When Ca2HgNSb in P4/mmm, no. 123 is calculated with PET-MAD-S 1.6 (machine-learned potential), the arithmetic mean of the Voigt and Reuss shear moduli is 37.64 GPa, the Young's modulus E in the Hill approximation is 94.28 GPa, the elastic stiffness coefficient c11 is 110.0 GPa, the elastic stiffness coefficient c12 is 28.87 GPa, the elastic stiffness coefficient c13 is 45.13 GPa and the elastic stiffness coefficient c33 is 115.5 GPa. When CsScSe2 in R-3m, no. 166 is calculated with PET-OMAD-S (machine-learned potential), the arithmetic mean of the Voigt and Reuss shear moduli is 25.48 GPa, the Young's modulus E in the Hill approximation is 63.51 GPa, the elastic stiffness coefficient c11 is 71.90 GPa, the elastic stiffness coefficient c12 is 21.86 GPa, the elastic stiffness coefficient c13 is 25.01 GPa and the elastic stiffness coefficient c33 is 91.15 GPa. When GeSn4S5 in R-3m, no. 166 is calculated with MACE-MPA-0 (machine-learned potential), the arithmetic mean of the Voigt and Reuss shear moduli is 22.69 GPa, the Young's modulus E in the Hill approximation is 60.52 GPa, the elastic stiffness coefficient c11 is 87.97 GPa, the elastic stiffness coefficient c12 is 39.21 GPa, the elastic stiffness coefficient c13 is 52.64 GPa and the elastic stiffness coefficient c33 is 81.83 GPa. We ran PBEsol+U+D3(BJ)-ATM on Cd6ZrO8 in Fm-3m, no. 225 and found that its arithmetic mean of the Voigt and Reuss shear moduli is 45.75 GPa, its Young's modulus E in the Hill approximation is 123.0 GPa, its elastic stiffness coefficient c11 is 194.5 GPa, its elastic stiffness coefficient c12 is 100.7 GPa and its elastic stiffness coefficient c44 is 44.99 GPa. We ran PET-OMAD-S (machine-learned potential) on HgZn3S2Se2 in Amm2, no. 38 and found that its arithmetic mean of the Voigt and Reuss shear moduli is 25.11 GPa, its Young's modulus E in the Hill approximation is 66.63 GPa, its Poisson's ratio from the Hill-averaged bulk and shear moduli is 0.327, its polycrystalline longitudinal elastic wave velocity vl is 4.108 km/s, its transverse sound velocity vt of the polycrystalline aggregate is 2.083 km/s and its ΘD (elastic) is 247.3 K. We ran PBEsol on Cd2Hg5Te7 in R3m, no. 160 and found that its arithmetic mean of the Voigt and Reuss shear moduli is 14.00 GPa, its Young's modulus E in the Hill approximation is 37.77 GPa, its elastic stiffness coefficient c11 is 64.94 GPa, its elastic stiffness coefficient c12 is 32.68 GPa, its elastic stiffness coefficient c13 is 28.07 GPa and its elastic stiffness coefficient c33 is 68.63 GPa. We ran PET-MAD-S 1.6 (machine-learned potential) on In2Al2AsBi3 in R3m, no. 160 and found that its arithmetic mean of the Voigt and Reuss shear moduli is 22.37 GPa, its Young's modulus E in the Hill approximation is 57.43 GPa, its elastic stiffness coefficient c11 is 78.08 GPa, its elastic stiffness coefficient c12 is 29.28 GPa, its elastic stiffness coefficient c13 is 24.60 GPa and its elastic stiffness coefficient c33 is 84.58 GPa. When Pd4In3GaSn4 in P-43m is calculated with PET-OMat-S (machine-learned potential), the arithmetic mean of the Voigt and Reuss shear moduli is 15.75 GPa, the Young's modulus E in the Hill approximation is 44.13 GPa, the ω_max(Γ) of the simulation cell is 165.1 cm⁻¹, the PdInSn–PdGaSn mixing energy (F-43m endmembers as reference) is 1.618 meV/atom, the Poisson's ratio from the Hill-averaged bulk and shear moduli is 0.401 and the polycrystalline longitudinal elastic wave velocity vl is 3.423 km/s.